orthorhombic BaBF₅ in No. 31, Al incorporated on the B sublattice (Al_B), substitution level 1/4; GW (G0W0@r²SCAN); calculated widest DOS gap near the Fermi level E_F: 10.96 eV; calculated energy gap between occupied and unoccupied states: 10.96 eV
wurtz-stannite Cu₂CdSiSe₄, Tl incorporated on the Cd sublattice (Tl_Cd), substitution level 1/4; GGA-PBEsol; calculated widest DOS gap near the Fermi level E_F: 0.453 eV; calculated energy gap between occupied and unoccupied states: 0.000 eV